Calculated properties

AlBNAs (P-6m2, no. 187) was studied in rVV10 (remark: doubtful: it relaxed to a cell whose proportions differ from the given one's by over 8%), where its wavenumber of the lowest-lying optical phonon at the Brillouin zone centre (negative if imaginary) equals 41.00 1/cm.

Within rSCAN, AuAs3 (P4/mmm, no. 123) (remark: doubtful: it includes the strain energy of another functional's geometry) is found to have a formation energy from the elements of 0.15 eV/atom.